First-principles data

Within r²SCAN, the (001) face of orthorhombic Ag$_2$Cu (Fmmm, No. 69) (film 16.4 angstroms in thickness) is found to have a surface formation energy of 1.03 J/m2.
The (11-20) surface of Pb3CdSnS5 (R3m) (6.1 Å film) was studied in MACE-MPA-0 (machine-learned potential), where its surface formation energy equals 0.33 J/m2.
Within HISS, the (11$\bar{2}$0) face of rhombohedral LaZnPS (R$\bar{3}$m, No. 166) (film 4.3 angstroms in thickness) (remark: doubtful: it includes the strain energy of another functional's geometry) is found to have a surface formation energy of 0.51 J/m2.
Within HSE06, the (110) face of tetragonal MnIr$_4$ (I4/m, No. 87) (film 12.7 angstroms in thickness) (remark: not the ground state; doubtful: it includes the strain energy of another functional's geometry) is found to have a surface formation energy of 3.28 J/m2.
Within MACE-MPA-0 (machine-learned potential), the (010) face of orthorhombic CrIr$_5$ (Cmmm, No. 65) (film 5.7 angstroms in thickness) is found to have a surface formation energy of 2.70 J/m2.
Within r²SCAN, the (10-10) surface of Zr6PdTe2 (P-62m) (13.3 Å film) is found to have a surface formation energy of 1.34 J/m2.
Within HSE06, the (110) face of monoclinic HgPb$_2$Br$_4$ (C2/m, No. 12) (film 8.4 angstroms in thickness) (remark: doubtful: it includes the strain energy of another functional's geometry) is found to have a surface formation energy of 0.09 J/m2.
The (001) face of orthorhombic SnS (P2$_1$2$_1$2$_1$, No. 19) (film 13.9 angstroms in thickness) was studied in r²SCAN (remark: doubtful: it includes the strain energy of another functional's geometry), where its surface formation energy equals 0.21 J/m2.
Within BEEF-vdW, the (100) face of tetragonal CdSn$_4$Te$_5$ (I4/mmm, No. 139) (film 8.8 angstroms in thickness) (remark: doubtful: it includes the strain energy of another functional's geometry) is found to have a surface formation energy of 0.20 J/m2.
Within r²SCAN+SOC, the (111) face of cubic Sc$_2$Rh$_6$B (Fm$\bar{3}$m, No. 225) (film 4.6 angstroms in thickness) (remark: doubtful: it includes the strain energy of another functional's geometry) is found to have a surface formation energy of 2.25 J/m2.
Within r²SCAN+rVV10, the (101) face of tetragonal Hf$_5$Ru$_4$Co (P4/mmm, No. 123) (film 12.5 angstroms in thickness) is found to have a surface formation energy of 3.13 J/m2.
Within HSE06, the (010) face of orthorhombic AcBr$_2$I (Cmcm, No. 63) (film 12.2 angstroms in thickness) is found to have a surface formation energy of 0.03 J/m2.
Within MACE-MPA-0 (machine-learned potential), the (100) face of tetragonal TiPd$_3$ (I4/mmm, No. 139) (film 7.7 angstroms in thickness) is found to have a surface formation energy of 1.74 J/m2.
The (11-20) surface of Sc4Pt3Ga (R-3m) (11.6 Å film) was studied in PBEsol, where its surface formation energy equals 1.29 J/m2.
The (100) surface of Rh3BSn (I4/mcm) (8.6 Å film) was studied in PET-OMAD-S (machine-learned potential), where its surface formation energy equals 1.86 J/m2.
The (100) face of tetragonal ZrNbN (P4/nmm, No. 129) (film 4.9 angstroms in thickness) was studied in SevenNet-0 (machine-learned potential), where its surface formation energy equals 1.88 J/m2.